HSE06 predicts that Ca on Ga's site next to a vacancy of O in beta-Ga2O3 (space group C2/m) (on the O site with 3 Ga neighbours at a mean 1.91 Å and the Ga site with 6 O neighbours at a mean 2.00 Å, net spin 1 μB at charge 0 and 0 μB at charge -1, in a metastable form at charge -1) (remark: one charge is never the lowest (negative U); the host also self-traps holes; such barriers missed their lab check, and real ones can be far lower) has a classical capture barrier from the configuration-coordinate curves (hole capture at charge -1) of 0.64 eV and a Marcus capture barrier (hole capture at charge -1) of 0.69 eV.

HISS predicts that a defect pair of interstitial Si and a Bi substitutional in c-elemental silicon (spin state with total moment 1 μB for defect charge +2 and 0 μB for defect charge +1, metastable form of the defect at charge +1) (remark: one charge is never the lowest (negative U); it has rearranged away from the named sites; the pair isn't bound at some charges; from an extrapolated curve; such barriers missed their lab check, and real ones can be far lower) has a classical capture barrier from the configuration-coordinate curves (hole capture at charge +1) of 0.06 eV.

r²SCAN gives substitutional C on the O site in m-zirconium(IV) oxide (O site in a shell of 3 Zr, mean radius 2.09 Å, charge states +2 and +1 with net moments of 2 μB and 1 μB respectively, the +2 state being metastable) (remark: one charge is never the lowest (negative U); such barriers missed their lab check, and real ones can be far lower) a classical capture barrier from the configuration-coordinate curves (electron capture at charge +2) of 0.54 eV and a Marcus capture barrier (electron capture at charge +2) of 0.44 eV.

HISS predicts that a defect pair of an O monovacancy and substitutional Ga on the Al site in sapphire (aluminum(III) oxide) (spin state with total moment 1 μB for defect charge -1 and 0 μB for defect charge -2) (remark: such barriers missed their lab check, and real ones can be far lower) has a classical capture barrier from the configuration-coordinate curves (electron capture at charge -1) of 0.00 eV and a Marcus capture barrier (electron capture at charge -1) of 0.00 eV.

DD-r²SCAN gives a defect pair of an In monovacancy and substitutional Zn on the In site in bixbyite diindium trioxide (space group Ia-3) (at In sites with 6 O neighbors (average 2.18 Å) and 6 O neighbors (average 2.19 Å), spin moment 0 μB in the -2 charge state and 1 μB in the -3 charge state, with the -2 charge state in a metastable structure) (remark: one charge is never the lowest (negative U); a lower electronic state was found; the pair isn't bound at some charges; one vibration describes it poorly; such barriers missed their lab check, and real ones can be far lower) a classical capture barrier from the configuration-coordinate curves (electron capture at charge -2) of 1.01 eV.

DD-r²SCAN gives substitutional Ir on the Ti site in rutile titanium(IV) oxide (spin state with total moment 0 μB for defect charge -1 and 1 μB for defect charge -2) (remark: depends on the cell's size; from an extrapolated curve; such barriers missed their lab check, and real ones can be far lower) a classical capture barrier from the configuration-coordinate curves (electron capture at charge -1) of 0.03 eV and a Marcus capture barrier (electron capture at charge -1) of 0.04 eV.

DD-r²SCAN gives a defect pair of an O monovacancy and substitutional Ti on the Hf site in monoclinic hafnium(IV) oxide (O site with 4 Hf ligands, mean bond length 2.20 Å, net spin moment 1 μB when the charge is -1 and 2 μB when it is -2) (remark: from an extrapolated curve; such barriers missed their lab check, and real ones can be far lower) a classical capture barrier from the configuration-coordinate curves (electron capture at charge -1) of 0.01 eV.

DD-r²SCAN gives a defect pair of an interstitial H atom and substitutional C on the Si site in low quartz (silicon(IV) oxide) (spin state with total moment 1 μB for defect charge 0 and 0 μB for defect charge -1, metastable form of the defect at charge 0) (remark: one charge is never the lowest (negative U); such barriers missed their lab check, and real ones can be far lower) a classical capture barrier from the configuration-coordinate curves (electron capture at charge 0) of 0.25 eV and a Marcus capture barrier (electron capture at charge 0) of 0.13 eV.